Computed values

The Be$_\text{Ga}$-Be$_\text{Ga}$ associate in gallium nitride (charge -1, spin 1/2, about Cs symmetry, nucleus: Be with 4 N at 1.77 to 1.83 Å, part of the defect, 1.77 Å from the atom with the most spin) was studied in HSE06, where its isotropic ⁹Be hyperfine coupling a equals 4.21 MHz, its axial ⁹Be hyperfine coupling b (A∥ = a + 2b) equals -1.12 MHz, its quadrupole coupling eQVzz/h of ⁹Be equals 0.25 MHz, its net spin on the atom (in its Voronoi cell) equals -0.006 electrons, its net s spin on the atom (in its PAW sphere) equals -0.003 electrons and its net p spin on the atom (in its PAW sphere) equals -0.007 electrons.